Calculated properties

In2Te2S (Cm), Si-for-In substitution (next to 1 S and 3 Te), substitution level 1/12 | PBE | cell parameter a 14.23 Å | lattice parameter b 4.301 Å | unit-cell parameter c 6.144 Å | mean dopant-site bond length (CN = 4) 2.473 Å | ΔV_atom/V_atom -0.321 %